Calculated properties

According to HSE06, BaSrH2N2 (space group #38) has a computed band gap E_g of 2.01 eV. At the HSE06+D3 level, Ga2TeSe (space group #187) (+1.2% uniaxial strain along [11-20]) (remark: without LO-TO splitting) shows a highest phonon wavenumber at q = 0 (without LO–TO splitting) of 298 cm^-1.